At the r2SCAN+rVV10 level, β-TeO2 (Pbca) shows an average phonon frequency of the Te atoms of 177 cm^-1 and an average phonon frequency of the O atoms of 434 cm^-1.
At the r²SCAN level, Na3Ca3GaP4 (P63mc) (remark: signs depend on the cell's orientation) shows an electronic contribution to the electro-optic coefficient r13 of 1.41 pm/V, an electronic contribution to the electro-optic coefficient r33 of -1.89 pm/V and an electronic contribution to the electro-optic coefficient r51 of 1.28 pm/V.
At the r2SCAN+rVV10 level, monoclinic C5H6O6U (P21/c, monoclinic) shows a mean U on-site force constant of 772 N/m, a mean H on-site force constant of 227 N/m, a mean C on-site force constant of 825 N/m and a mean O on-site force constant of 356 N/m.
According to r²SCAN, orthorhombic BaZnO2 (Pnma, orthorhombic) has a heat of formation of -2.2 eV atom⁻¹.
At the r2SCAN+U and HSE06 level, triclinic SrMgFe(PO4)2 (P-1, triclinic) shows a static dielectric constant κ of 10.
According to r2SCAN+rVV10, tetragonal Cd2TeS (P-4m2, tetragonal) (remark: without LO-TO splitting) has a maximum zone-center phonon frequency (no LO-TO splitting) of 239 cm^-1.
According to r²SCAN, monoclinic LiDyW2O8 (P2/c, monoclinic) (remark: has imaginary modes) has a phonon cut-off frequency ν_max of 934 cm^-1 and a highest long-wavelength LO phonon frequency ωLO of 934 cm^-1.
At the r²SCAN level, rhombohedral GeNb2O6 (R3m, rhombohedral) (300 K) shows a frequency at 50% cumulative lattice thermal conductivity of 44 cm^-1 and a frequency at 90% cumulative lattice thermal conductivity of 158 cm^-1.
According to r²SCAN, cubic YPd3S4 (Pm-3n, cubic) has an Eliashberg coupling constant λ of 0.61, a relative contribution of the three lowest phonon branches to λ of 13 %, a superconducting critical temperature Tc of 2.3 K, a superconducting critical temperature Tc (anisotropic calculation) of 2.3 K, a McMillan superconducting critical temperature of 2.6 K and a Tc (Allen-Dynes) of 2.7 K.
According to r2SCAN+rVV10 and r2SCAN, rhombohedral Cu3TaTe3S (R3m, rhombohedral) (remark: signs depend on the cell's orientation) has a piezoelectric strain constant d15 of 3.5 pC/N, a piezoelectric strain constant d22 of 0.9 pC/N, a piezoelectric strain constant d31 of 0.9 pC/N and a piezoelectric strain constant d33 of -3.6 pC/N.
According to r2SCAN+U, 3R-AgFeO2 (600 K) has a percentage ratio of third-order to harmonic forces under classical thermal sampling of 26, a percentage contribution of four-phonon processes to the scattering of heat-carrying phonons of 23 and a percentage contribution of tunneling to thermal conductivity of 3.
According to r²SCAN, monoclinic Sr2Zn2As3 (C2/m, monoclinic) has an ε∞ of 11.1, an ε0 − ε∞ of 7.53, a refractive index n of 3.34, a birefringence δ of 0.241, a below-gap reflectance of 0.290 and an electronic polarisability of 30.9 Å³ per formula unit.
At the r2SCAN+rVV10 level, orthorhombic La3AlS6 (Cmc21, orthorhombic) (600 K) shows an a-axis κph within one 100 nm crystallite of 1.2 W/(m·K), a κL ∥ b (within one 100 nm grain) of 1.1 W/(m·K) and a κL along c in a single 100 nm grain of 1.4 W/(m·K).
According to r²SCAN, monoclinic Zn2O(SO4) (C2/m, monoclinic) has a volume of 12 Å³/atom.
According to r2SCAN+U, rhombohedral CeSc3(BO3)4 (R32, rhombohedral) has a magnetic moment of 0.1 μB per atom.
According to HSE06 + SOC, holes in TeSe2O6 (P21/c) has a S at carrier concentration 1e+18 cm⁻³ and T = 900 K of 662 μV K⁻¹, a S at carrier concentration 1e+19 cm⁻³ and T = 900 K of 464 μV K⁻¹, a S at carrier concentration 1e+20 cm⁻³ and T = 900 K of 269 μV K⁻¹ and a S at carrier concentration 1e+21 cm⁻³ and T = 900 K of 92 μV K⁻¹.